{"compound": "the gas-phase dissociation SiCl2Br2 → SiClBr2 + Cl", "method": "CCSD(T)//ωB97X-D3(BJ)", "remark": "not checked against measurements", "0 K bond dissociation energy [eV]": 4.56}
{"compound": "gas-phase dissociation GeH3(OSiMe3) → GeH2(OSiMe3) + H", "method": "PBE0-D3(BJ)//ωB97X-D3(BJ)", "remark": "not checked against measurements", "0 K bond dissociation energy [eV]": 3.38}